Simulation summary

VRh5Zn2 in I4/mmm / r2SCAN / formation energy: -0.40 eV atom⁻¹